compound & symmetry & functional & reflectivity (450 nm) [%] & reflectivity (550 nm) [%] & reflectivity (633 nm) [%] & reflectivity (650 nm) [%] \\
\hline
monoclinic Ba₂Al₂Ge₃ & C2/m & r2SCAN & 43 & 41 & 42 & 43 \\
tetragonal RaNb₅O₈ & P4/m & r2SCAN & 37 & 38 & 39 & 38 \\